{"formula": "CdSn2Te3", "sg": "I4/mmm, No. 139", "case": "(1 0 0) surface, 6.6 Å slab", "xc": "PET-MAD-S 1.6 (machine-learned potential)", "surface energy σ [J/m²]": 0.46}
{"formula": "anticotunnite lithium sulfide", "case": "(0 1 0) surface, 3.8 Å slab", "xc": "rSCAN", "remark": "doubtful: it includes the strain energy of another functional's geometry", "surface energy σ [J/m²]": 0.49}
{"formula": "Pd2Te", "sg": "I4/mmm", "case": "(001) surface, 16.5 Å film", "xc": "DFT (r2SCAN)", "surface energy σ [J/m²]": 1.13}
{"formula": "BaTiO3", "sg": "C2/m", "case": "(001) surface, 12.1 Å film", "xc": "optPBE-vdW", "remark": "doubtful: it includes the strain energy of another functional's geometry", "surface energy σ [J/m²]": 0.76}
{"formula": "ZnBi2O6", "sg": "P-31m, No. 162", "case": "(11-20) surface, 8.2 Å slab", "xc": "r2SCAN+D3(BJ)", "surface energy σ [J/m²]": 1.20}
{"formula": "In2Ga2N3As", "sg": "Cm, No. 8", "case": "(0 1 0) surface, 5.1 Å slab", "xc": "hybrid DFT (HSE06)", "remark": "doubtful: it includes the strain energy of another functional's geometry", "surface energy σ [J/m²]": 0.76}
{"formula": "SrSnS2F", "sg": "P4/nmm, No. 129", "case": "(1 0 0) surface, 5.8 Å slab", "xc": "hybrid DFT (HSE06)", "remark": "doubtful: it includes the strain energy of another functional's geometry", "surface energy σ [J/m²]": 0.54}
{"formula": "TaW5", "sg": "C2/m, No. 12", "case": "(1 0 0) surface, 4.8 Å slab", "xc": "BEEF-vdW", "remark": "doubtful: it includes the strain energy of another functional's geometry", "surface energy σ [J/m²]": 4.37}
{"formula": "AgSn4Sb5", "sg": "I4/mmm", "case": "(110) surface, 12.0 Å film", "xc": "HSE12s", "remark": "doubtful: it includes the strain energy of another functional's geometry", "surface energy σ [J/m²]": 0.24}
{"formula": "Sr2Ag2In", "sg": "C2/c, No. 15", "case": "(0 1 0) surface, 6.1 Å slab", "xc": "PET-MAD-S 1.6 (machine-learned potential)", "surface energy σ [J/m²]": 0.70}
{"formula": "CdS", "sg": "P42/mnm", "case": "(101) surface, 10.7 Å film", "xc": "BEEF-vdW", "remark": "doubtful: it includes the strain energy of another functional's geometry", "surface energy σ [J/m²]": 0.43}
{"formula": "CuO2Br", "sg": "R-3m, No. 166", "case": "(11-20) surface, 4.7 Å slab", "xc": "MACE-MPA-0 (machine-learned potential)", "surface energy σ [J/m²]": 0.28}
{"formula": "CaAu2Al", "sg": "R-3m", "case": "(11-20) surface, 4.5 Å film", "xc": "r2SCAN+D3(BJ)-ATM", "surface energy σ [J/m²]": 1.04}
{"formula": "Cu2CdSiS3Se", "sg": "Cm", "case": "(010) surface, 3.9 Å film", "xc": "DFT (LDA)", "remark": "doubtful: it includes the strain energy of another functional's geometry", "surface energy σ [J/m²]": 0.72}
{"formula": "Ti2W", "sg": "I4/mmm, No. 139", "case": "(1 1 0) surface, 13.5 Å slab", "xc": "hybrid DFT (HSE06)", "remark": "doubtful: it includes the strain energy of another functional's geometry", "surface energy σ [J/m²]": 2.28}
{"formula": "Ba3Zn4Ge2", "sg": "C2/m, No. 12", "case": "(1 1 0) surface, 8.2 Å slab", "xc": "hybrid DFT (HSE06)", "remark": "doubtful: it includes the strain energy of another functional's geometry", "surface energy σ [J/m²]": 0.75}
{"formula": "WB2", "sg": "R-3m", "case": "(11-20) surface, 7.5 Å film", "xc": "hybrid DFT (HSE06)", "remark": "doubtful: it includes the strain energy of another functional's geometry", "surface energy σ [J/m²]": 3.29}
{"formula": "AlB2 (aluminum diboride)", "sg": "P6/mmm, No. 191", "case": "(10-11) surface, 18.3 Å slab", "xc": "DFT-PBEsol", "surface energy σ [J/m²]": 1.73}
{"formula": "YPd2Ga", "sg": "Pnma, No. 62", "case": "(1 1 0) surface, 7.6 Å slab", "xc": "DFT (r2SCAN)", "surface energy σ [J/m²]": 1.31}
{"formula": "orthorhombic TlO4Cl", "sg": "Pnma, No. 62", "case": "(0 0 1) surface, 3.7 Å slab", "xc": "DFT (LDA)", "remark": "doubtful: it includes the strain energy of another functional's geometry", "surface energy σ [J/m²]": 0.17}
{"formula": "Co3Pd3Ni", "sg": "R3m", "case": "(11-20) surface, 3.9 Å film", "xc": "EAM (force field)", "surface energy σ [J/m²]": 1.95}
{"formula": "Hg3STe2", "sg": "Cmc21, No. 36", "case": "(1 0 0) surface, 20.0 Å slab", "xc": "vdW-DF-cx", "remark": "doubtful: it includes the strain energy of another functional's geometry", "surface energy σ [J/m²]": 0.23}
{"formula": "HfNH", "sg": "F-43m, No. 216", "case": "(1 1 0) surface, 10.4 Å slab", "xc": "DFT (LDA)", "remark": "doubtful: it includes the strain energy of another functional's geometry", "surface energy σ [J/m²]": 1.75}
{"formula": "TlAlMo2O8", "sg": "P-3m1", "case": "(10-10) surface, 4.8 Å film", "xc": "DFT (r2SCAN)", "surface energy σ [J/m²]": 1.99}